r2SCAN+D3(BJ)+SOC run on SrMgPt2Sn [I-4m2], (100) surface, 6.5 Å film finished: workfunction = 3.62 eV
r2SCAN meta-GGA run on intermetallic Co4Pd2Ni [R3m], (11-20) face, thickness t = 6.4 Å finished: workfunction = 4.46 eV
HSE12s run on TaMoSiC3 [P3m1] finished: DOS within ~0.4 eV of E_F = 0.352 states/eV per atom
optB88-vdW run on intermetallic Ti4IrRh [P4/mmm], (101) face, thickness t = 11.6 Å finished: workfunction = 2.91 eV
DFT (PBEsol) run on ilmenite-type zinc metasilicate, W_{Si} defect, substitution level 1/8 finished: ΔE_sub = 4.96 eV
DFT (PBEsol) run on Gadox (gadolinium oxysulphide), (11-20) face, thickness t = 5.7 Å finished: ionization potential (IP) = 4.01 eV
HSE06 hybrid DFT run on CsVP2S7 [C2], neutral S-on-P antisite, 33-atom cell finished: mean outward relaxation of the nearest neighbours around the defect = 0.116 Å, maximum host-atom displacement Δr_max = 0.492 Å
r2SCAN meta-GGA run on GeSi2O6 [C2/c], Ga_{Ge} defect, substitution level 1/4 finished: total spin moment per cell = 1 Bohr magnetons, maximum site-projected spin moment = 0.149 Bohr magnetons
MEAM (force field) run on intermetallic CoPt [P4/nmm], (001) face, thickness t = 14.4 Å finished: surface energy σ = 2.23 J m⁻²
PET-OMat-S (machine-learned potential) run on CoNiAs (cobalt nickel arsenide) [F-43m] finished: polycrystalline shear modulus in the Voigt-Reuss-Hill approximation = 54.37 GPa, Young's modulus (Voigt–Reuss–Hill average) = 146.8 GPa, C11 = 212.5 GPa, C12 = 137.9 GPa, C44 = 69.97 GPa, polycrystalline Poisson's ratio ν (Hill average) = 0.350
r2SCAN+D4 run on brownmillerite Sr2In2O5, K_{Sr} defect, doped with 25% potassium finished: total spin moment per cell = 1 Bohr magnetons, maximum site-projected spin moment = 0.272 Bohr magnetons
r2SCAN meta-GGA run on RbKCa2Sb2 [P4mm], Sr substituting for Rb, 1 in 4 finished: ΔE_sub = 0.53 eV
MACE-MPA-0 (machine-learned potential) run on Y2Co3Rh [R-3m] (remark: not the ground state) finished: volume per atom = 16.2 Å^3/atom
TPSS run on PbNbO3 (lead niobium oxide) [Pm-3m], v_{Pb}⁰ defect, 40-atom supercell finished: DOS within ~0.4 eV of E_F = 0.321 states/eV per atom
HSE06 hybrid DFT run on Zr2TiCu, (110) film, about 11 Å thick, with Ag for the outermost Cu finished: workfunction = 3.98 eV
r2SCAN meta-GGA run on Cu14ZnGe (copper zinc germanide) [Amm2], v_{Cu}⁰ defect (site 4 of 7), 48-atom supercell finished: DOS within ~0.4 eV of E_F = 0.295 states/eV per atom
MACE-MPA-0 (machine-learned potential) run on Sc3Co2Si4 (scandium cobalt silicide) [C2/m] finished: minimum optical phonon frequency ω_min at the Γ point (imaginary modes negative) = 121.6 1/cm
HSE06 hybrid DFT run on intermetallic ZrVNi [Amm2], Va_{Ni}⁰ defect (next to 2 Ni, 4 V and 6 Zr), supercell size: 36 atoms, reference: pure elements (remark: doubtful: it includes the strain energy of another functional's geometry) finished: formation energy E_f = 2.79 eV
Hartree-Fock run on Rb2Sb2Al2O7 [P-3m1], S substituting for O (5-fold site), 1 in 14 finished: calculated max. energy gap near E_F = 10.30 eV, calculated electronic gap between occupied and empty levels = 10.30 eV
DFT (PBEsol) run on intermetallic ScPt2Zn [P63/mmc] finished: volume per atom = 16.7 Å^3/atom
DFT-LDA run on KICl2 [C2/c], (001) surface, 17.3 Å film finished: ionization potential (IP) = 6.38 eV
r2SCAN meta-GGA run on BaLaAgS3 [P21/m], neutral S vacancy (6-fold site), 24-atom cell finished: maximum host-atom displacement Δr_max = 0.863 Å
optB88-vdW run on Sr6Mg2N [Fm-3m], neutral Sr vacancy, 36-atom cell, from the pure elements (remark: doubtful: it includes the strain energy of another functional's geometry) finished: formation energy E_f = 0.99 eV
DFT (PBEsol) run on Al3AsSb2 [P63mc], neutral Sb interstitial, 48-atom cell, from the pure elements (remark: doubtful) finished: formation energy E_f = 2.47 eV
r2SCAN+rVV10 run on OsClBr3 [Cc], Nb_{Os} defect, substitution level 1/6 finished: total spin moment per cell = 9 Bohr magnetons, maximum site-projected spin moment = 1.212 Bohr magnetons
HSE06 hybrid DFT run on intermetallic Hf2Pt2InBi [I-42d], Bi_{Pt}⁰ defect, supercell size: 24 atoms, reference: pure elements (remark: doubtful: it includes the strain energy of another functional's geometry) finished: formation energy E_f = 6.55 eV
r2SCAN meta-GGA run on intermetallic Sr2Pt3AgSn4 [P-4m2], v_{Sr}⁰ defect, supercell size: 30 atoms, reference: pure elements finished: formation energy E_f = 3.68 eV
DFT (PBEsol) run on intermetallic La2Au3Zn4Ga [P-4m2], In_{Zn} defect (site 1 of 3), substitution level 1/16 finished: ΔE_sub = -0.09 eV
HSE06 hybrid DFT run on In4Ga3As4Sb3 [Cm], v_{In}⁰ defect (next to 3 As and 1 Sb), 42-atom supercell finished: calculated electronic gap between occupied and empty levels = 0.000 eV
HSE06 hybrid DFT run on NaNiAsO4 [R-3], Sn_{As} defect, substitution level 1/6 finished: calculated max. energy gap near E_F = 1.854 eV, calculated electronic gap between occupied and empty levels = 1.854 eV, total spin moment per cell = 11 Bohr magnetons, maximum site-projected spin moment = 1.744 Bohr magnetons
r2SCAN meta-GGA run on intermetallic Ru2Co5 [R-3m], (10-11) face, thickness t = 11.0 Å finished: workfunction = 4.63 eV
HSEsol run on RbHS (rubidium bisulfide) [Cmcm], S_{i}⁰ defect, 24-atom supercell finished: calculated max. energy gap near E_F = 3.696 eV, calculated electronic gap between occupied and empty levels = 3.696 eV